Calculated properties

orthorhombic CaCdSnGeTe₄ in Pmmm / r²SCAN+rVV10 / density: 6.01 g/cm^3 / formation energy with respect to competing phases: 76 meV atom⁻¹ / cohesive energy per atom: 3.26 eV per atom / DOS(EF): 0.08 per eV per atom
rhombohedral BaAl₂O(BO₃)₂ in R32 / r²SCAN+rVV10 / density: 3.05 g/cm^3 / formation energy with respect to competing phases: 45 meV atom⁻¹ / cohesive energy per atom: 6.60 eV per atom